Simulation summary

compound  system  functional  remark  result
Ga2O3 in the amorphous state  Ga atom (bonded to 5 O; 3.67 Å from the defect) at an O vacancy holding two H (charge +2; as one H on metal and a hydroxyl; the missing O was bonded to 3 Ga; nearest metals Ga at 1.9 Å, Ga at 2.3 Å, Ga at 2.5 Å, Ga at 2.7 Å and Ga at 2.9 Å)  r2SCAN  not checked against measurements; a learned potential made the glass; without the cell's charged background, about 0.2 eV higher per unit of positive charge; with the core hole its sign may differ  initial-state Ga 1s binding-energy shift (relative to its element's mean in the defect-free film) -0.07 eV; initial-state Ga 1s binding-energy shift (relative to the same atom without the defect) -0.11 eV
In-Ga-O in the amorphous phase (In:Ga at. ratio 1:5)  Ga atom (bonded to 5 O; 2.47 Å from the defect) at interstitial H (charge -1; as a hydroxyl; nearest metals Ga at 2.4 Å, Ga at 2.5 Å, Ga at 2.5 Å, Ga at 2.7 Å and Ga at 2.8 Å)  r2SCAN  not checked against measurements; a learned potential made the glass; metals trap two of the electrons, and in HSE06 such forms are almost never as stable as charge +1; without the cell's charged background, about 0.2 eV higher per unit of positive charge; with the core hole its sign may differ  initial-state Ga 1s binding-energy shift (relative to its element's mean in the defect-free film) -0.08 eV; initial-state Ga 1s binding-energy shift (relative to the same atom without the defect) 0.23 eV
a-InGaZnO (In:Ga:Zn = 1:2:1)  Ga atom (bonded to 4 O; 3.75 Å from the defect) at an O vacancy (charge 0; the missing O was bonded to 1 In and 2 Ga; nearest metals Ga at 1.6 Å, In at 1.9 Å, Ga at 2.4 Å, Zn at 2.8 Å and In at 3.6 Å)  r2SCAN  not checked against measurements; a learned potential made the glass; with the core hole its sign may differ  initial-state Ga 1s binding-energy shift (relative to its element's mean in the defect-free film) -0.05 eV; initial-state Ga 1s binding-energy shift (relative to the same atom without the defect) -0.05 eV
amorphous InGaZnO4 (cooled at 3 K/ps)  Ga atom (bonded to 4 O; 1.83 Å from the defect) at an O vacancy with one H 4.4 Å away (charge +1; as H on metal; the missing O was bonded to 2 Ga and 1 Zn; the metals nearest to the vacant site are Ga at 1.8 Å, Ga at 2.0 Å, Zn at 2.7 Å, Zn at 2.9 Å and Zn at 3.2 Å)  r2SCAN  not checked against measurements; a learned potential made the glass; without the cell's charged background, about 0.2 eV higher per unit of positive charge; with the core hole its sign may differ  initial-state Ga 1s binding-energy shift (relative to its element's mean in the defect-free film) 0.34 eV; initial-state Ga 1s binding-energy shift (relative to the same atom without the defect) 0.41 eV
a-InGaZnO (In:Ga:Zn = 3:2:1)  Ga atom (neighbours O at 1.82, 1.87 and 1.90 Å; H at 1.65 Å; nearest metal In at 3.23 Å; 1.65 Å from the defect) at an O vacancy holding two H (charge +2; as one H on metal and a hydroxyl; the missing O was bonded to 2 In, 1 Ga and 1 Zn; nearest metals Zn at 1.8 Å, Ga at 1.9 Å, In at 2.8 Å, In at 2.8 Å and In at 3.2 Å)  r2SCAN  not checked against measurements; a learned potential made the glass; without the cell's charged background, about 0.2 eV higher per unit of positive charge; with the core hole its sign may differ  initial-state Ga 1s binding-energy shift (relative to its element's mean in the defect-free film) 0.48 eV; initial-state Ga 1s binding-energy shift (relative to the same atom without the defect) 0.47 eV
In-Ga-O in the amorphous phase (In:Ga at. ratio 1:2)  Ga atom (bonded to 5 O; 2.66 Å from the defect) at an O vacancy holding one H (charge +1; as H on metal; the missing O was bonded to 2 Ga; nearest metals Ga at 1.8 Å, Ga at 2.0 Å, Ga at 2.7 Å, In at 3.3 Å and In at 3.6 Å)  r2SCAN  not checked against measurements; a learned potential made the glass; without the cell's charged background, about 0.2 eV higher per unit of positive charge; with the core hole its sign may differ  initial-state Ga 1s binding-energy shift (relative to its element's mean in the defect-free film) -0.04 eV; initial-state Ga 1s binding-energy shift (relative to the same atom without the defect) 0.05 eV
Ga-Zn-O in the amorphous phase (Ga:Zn at. ratio 1:2)  Ga atom (bonded to 4 O; 3.43 Å from the defect) at interstitial H (charge -1; as a hydroxyl; nearest metals Ga at 2.4 Å, Ga at 2.6 Å, Zn at 2.6 Å, Zn at 2.8 Å and Zn at 3.0 Å)  r2SCAN  not checked against measurements; a learned potential made the glass; metals trap two of the electrons, and in HSE06 such forms are almost never as stable as charge +1; without the cell's charged background, about 0.2 eV higher per unit of positive charge; with the core hole its sign may differ  initial-state Ga 1s binding-energy shift (relative to its element's mean in the defect-free film) 0.04 eV; initial-state Ga 1s binding-energy shift (relative to the same atom without the defect) 0.00 eV
amorphous In-Ga-Zn oxide (In:Ga:Zn = 2:1:3)  Ga atom (with a share of the trapped electrons; neighbours O at 1.84, 1.92 and 1.95 Å; nearest metal In at 2.67 Å; 3.8 Å from the defect) at interstitial H (charge -1; as a hydroxyl; nearest metals In at 2.5 Å, In at 2.5 Å, Zn at 2.9 Å, In at 2.9 Å and Zn at 3.0 Å)  r2SCAN  not checked against measurements; a learned potential made the glass; metals trap two of the electrons, and in HSE06 such forms are almost never as stable as charge +1; includes a lasting rearrangement of the glass; without the cell's charged background, about 0.2 eV higher per unit of positive charge; with the core hole its sign may differ  initial-state Ga 1s binding-energy shift (relative to its element's mean in the defect-free film) 0.20 eV; initial-state Ga 1s binding-energy shift (relative to the same atom without the defect) 0.16 eV
a-InGaZnO (In:Ga:Zn = 2:3:1)  Ga atom (bonded to 5 O; 2.84 Å from the defect) at interstitial H (charge -1; as H on metal; nearest metals Ga at 1.5 Å, Ga at 2.4 Å, Ga at 2.8 Å, Ga at 3.1 Å and Ga at 3.3 Å)  r2SCAN  not checked against measurements; a learned potential made the glass; usually not the lowest form at this charge; includes a lasting rearrangement of the glass; without the cell's charged background, about 0.2 eV higher per unit of positive charge; with the core hole its sign may differ  initial-state Ga 1s binding-energy shift (relative to its element's mean in the defect-free film) -0.18 eV; initial-state Ga 1s binding-energy shift (relative to the same atom without the defect) 0.01 eV
a-InGaZnO (In:Ga:Zn = 1:3:2)  Ga atom (bonded to 5 O; to 4 O without the defect; 2.81 Å from the defect) at an O vacancy (charge +2; the missing O was bonded to 1 In and 2 Ga; nearest metals In at 2.2 Å, Ga at 2.4 Å, Ga at 2.8 Å, Ga at 2.9 Å and Zn at 3.0 Å)  r2SCAN  not checked against measurements; a learned potential made the glass; without the cell's charged background, about 0.2 eV higher per unit of positive charge; with the core hole its sign may differ  initial-state Ga 1s binding-energy shift (relative to its element's mean in the defect-free film) -0.19 eV; initial-state Ga 1s binding-energy shift (relative to the same atom without the defect) -0.03 eV
amorphous Ga-Zn oxide (Ga:Zn = 2:1)  Ga atom (bonded to 4 O; to 5 O without the defect; 2.22 Å from the defect) at an O vacancy (charge 0; the missing O was bonded to 2 Ga and 2 Zn; nearest metals Zn at 2.1 Å, Ga at 2.2 Å, Ga at 2.2 Å, Zn at 2.3 Å and Ga at 3.5 Å)  r2SCAN  not checked against measurements; a learned potential made the glass; with the core hole its sign may differ  initial-state Ga 1s binding-energy shift (relative to its element's mean in the defect-free film) -0.19 eV; initial-state Ga 1s binding-energy shift (relative to the same atom without the defect) 0.22 eV
amorphous Ga-Zn oxide (Ga:Zn = 1:5)  Ga atom (bonded to 4 O; 2.02 Å from the defect) at an O vacancy (charge +2; the missing O was bonded to 1 Ga and 3 Zn; nearest metals Ga at 2.0 Å, Zn at 2.1 Å, Zn at 2.6 Å, Zn at 2.7 Å and Ga at 3.2 Å)  r2SCAN  not checked against measurements; a learned potential made the glass; without the cell's charged background, about 0.2 eV higher per unit of positive charge; with the core hole its sign may differ  initial-state Ga 1s binding-energy shift (relative to its element's mean in the defect-free film) 0.32 eV; initial-state Ga 1s binding-energy shift (relative to the same atom without the defect) 0.09 eV
In-Ga-O in the amorphous phase (In:Ga at. ratio 3:1)  Ga atom (bonded to 5 O; 2.40 Å from the defect) at an O vacancy holding two H (charge +2; as one H on metal and a hydroxyl; the missing O was bonded to 3 In and 1 Ga; nearest metals Ga at 2.0 Å, In at 2.1 Å, In at 2.2 Å, In at 2.4 Å and In at 3.6 Å)  r2SCAN  not checked against measurements; a learned potential made the glass; without the cell's charged background, about 0.2 eV higher per unit of positive charge; with the core hole its sign may differ  initial-state Ga 1s binding-energy shift (relative to its element's mean in the defect-free film) -0.01 eV; initial-state Ga 1s binding-energy shift (relative to the same atom without the defect) 0.08 eV
a-InGaZnO (In:Ga:Zn = 1:4:1)  Ga atom (bonded to 4 O; 3.53 Å from the defect) at an O vacancy holding one H (charge -1; as H on metal; the missing O was bonded to 1 In and 2 Ga; nearest metals Ga at 1.8 Å, Ga at 2.0 Å, In at 2.5 Å, Zn at 3.3 Å and Ga at 3.4 Å)  r2SCAN  not checked against measurements; a learned potential made the glass; it may ionize in a larger cell; metals trap two of the electrons, and in HSE06 such forms are almost never as stable as charge +1; without the cell's charged background, about 0.2 eV higher per unit of positive charge; with the core hole its sign may differ  initial-state Ga 1s binding-energy shift (relative to its element's mean in the defect-free film) -0.13 eV; initial-state Ga 1s binding-energy shift (relative to the same atom without the defect) -0.08 eV
Ga-Zn-O in the amorphous phase (Ga:Zn at. ratio 1:1)  Ga atom (bonded to 5 O; 3.33 Å from the defect) at an O vacancy (charge 0; the missing O was bonded to 2 Ga and 1 Zn; nearest metals Ga at 1.4 Å, Zn at 1.8 Å, Ga at 2.0 Å, Zn at 3.1 Å and Zn at 3.2 Å)  r2SCAN  not checked against measurements; a learned potential made the glass; with the core hole its sign may differ  initial-state Ga 1s binding-energy shift (relative to its element's mean in the defect-free film) -0.08 eV; initial-state Ga 1s binding-energy shift (relative to the same atom without the defect) 0.14 eV
Ga-Zn-O in the amorphous phase (Ga:Zn at. ratio 5:1)  Ga atom (bonded to 4 O; to 5 O without the defect; 3.73 Å from the defect) at an O vacancy with one H 3.9 Å away (charge +1; as H on metal; the missing O was bonded to 3 Ga; the metals nearest to the vacant site are Ga at 1.8 Å, Ga at 2.1 Å, Ga at 2.4 Å, Ga at 2.9 Å and Ga at 3.2 Å)  r2SCAN  not checked against measurements; a learned potential made the glass; without the cell's charged background, about 0.2 eV higher per unit of positive charge; with the core hole its sign may differ  initial-state Ga 1s binding-energy shift (relative to its element's mean in the defect-free film) 0.29 eV; initial-state Ga 1s binding-energy shift (relative to the same atom without the defect) 0.43 eV
amorphous In-Ga oxide (In:Ga = 2:1)  Ga atom (bonded to 4 O; 3.99 Å from the defect) at an O vacancy with one H 4.1 Å away (charge -1; as H on metal; the missing O was bonded to 1 In and 2 Ga; the metals nearest to the vacant site are In at 1.6 Å, In at 1.6 Å, In at 2.9 Å, In at 3.2 Å and Ga at 3.5 Å)  r2SCAN  not checked against measurements; a learned potential made the glass; metals trap two of the electrons, and in HSE06 such forms are almost never as stable as charge +1; without the cell's charged background, about 0.2 eV higher per unit of positive charge; with the core hole its sign may differ  initial-state Ga 1s binding-energy shift (relative to its element's mean in the defect-free film) -0.07 eV; initial-state Ga 1s binding-energy shift (relative to the same atom without the defect) -0.09 eV
a-InGaZnO (In:Ga:Zn = 2:1:2)  Ga atom (neighbours O at 1.84, 1.86, 1.87 and 1.89 Å; nearest metal In at 2.96 Å), defect-free, melt-quenched sample 5  r2SCAN  not checked against measurements; a learned potential made the glass  initial-state Ga 1s binding-energy shift (relative to its element's mean in the defect-free film) -0.06 eV
amorphous In-Ga-Zn oxide (In:Ga:Zn = 2:1:1)  Ga atom (bonded to 5 O; 3.97 Å from the defect) at an O vacancy with one H 3.4 Å away (charge -1; as H on metal; the missing O was bonded to 3 In and 1 Zn; the metals nearest to the vacant site are Ga at 1.6 Å, In at 1.7 Å, In at 2.4 Å, Zn at 3.0 Å and In at 3.6 Å)  r2SCAN  not checked against measurements; a learned potential made the glass; metals trap two of the electrons, and in HSE06 such forms are almost never as stable as charge +1; without the cell's charged background, about 0.2 eV higher per unit of positive charge; with the core hole its sign may differ  initial-state Ga 1s binding-energy shift (relative to its element's mean in the defect-free film) 0.22 eV; initial-state Ga 1s binding-energy shift (relative to the same atom without the defect) 0.00 eV